GGA-PBE gives CeW2B6 (space group Immm) a density of 10.03 g/cm³, an energy above competing phases of 6 meV/atom, a cohesive energy of 7.02 eV/atom and a states at Fermi level of 0.25 per eV per atom. r²SCAN gives NbOsSb (space group F-43m) a density of 11.28 g/cm³, an energy above competing phases of -149 meV/atom and a cohesive energy of 6.09 eV/atom.